Crystal & Case & Method & Remark & Result \\
\hline
OH-terminated amorphous SiO2 (4.1 OH nm⁻²) & band of the O-H stretch of weakly hydrogen-bonded OH bonded to Si (one mode per cell) at the reacting site after the step O-H* + SiCl4 → O-SiCl3* + HCl, 1.5 nm² cell & r2SCAN+rVV10 & one small patch, and a learned potential made the glass; the product may have lower forms & mean bond distance of the stretching bonds 0.966 angstrom; Cartesian interatomic force constant along the bond 47.2 eV/Å²; d_HB(H···Cl) 2.40 angstrom \\
(2×1) Si(001) with H termination everywhere else & band of the antisymmetric As-H stretch of AsH2 bonded to Ge (one mode per cell) at the reacting site after the step AsH3(g) → AsH2* + H* (at the two atoms of one dimer (bare Ge and bare Ge)), 2.4 nm² cell & r2SCAN+rVV10 & the product may have lower forms & mean bond distance of the stretching bonds 1.523 angstrom; Cartesian interatomic force constant along the bond 16.7 eV/Å² \\
(0001) face of beta-Si3N4 carrying 6.0 NH2 sites and 6.0 NH sites per nm² & band of the symmetric C-H stretch of CH3 bonded to Si (one mode per cell) at the reacting site after the step N-H* + SiMe2(NMe2)2 → N-SiMe(NMe2)2* + CH4, 1.5 nm² cell & DFT-PBEsol & the product may have lower forms & mean bond distance of the stretching bonds 1.104 angstrom \\
AlN(10-10) passivated with one NH2 group on every outermost Al and one H atom on every outermost N & band of the symmetric C-H stretch of CH3 bonded to Si (3 modes per cell) at the reacting site after the step N-H* + SiMe3(NMe2) → N-SiMe3* + HNMe2, 0.9 nm² cell & rev-vdW-DF2 & the product may have lower forms & mean bond distance of the stretching bonds 1.103 angstrom \\
(OH + H)/Ge(100)-(2×1) with one pair on every dimer and all pairs oriented alike along the row & band of the Hf-O stretch of O bonded to Ge and Hf (mixed with the Ge-O stretch of O bonded to Ge and Hf; one mode per cell) at the reacting site after the step O-H* + HfCl4 → O-HfCl3* + HCl, 1.3 nm² cell & r2SCAN+rVV10 & the product may have lower forms & mean bond distance of the stretching bonds 1.905 angstrom; Cartesian interatomic force constant along the bond 22.6 eV/Å²; contribution of the assigned motion to the band 54 % \\
(0001)-oriented α-Al2O3 with a hydroxylated surface (15.3 bridging OH sites/nm²) & band of the O-H stretch of OH bonded to two Al (5 modes per cell) at the reacting site after the step O-H* + HfI4 → O-HfI3* + HI, 1.4 nm² cell & rev-vdW-DF2 & the product may have lower forms & mean bond distance of the stretching bonds 0.974 angstrom \\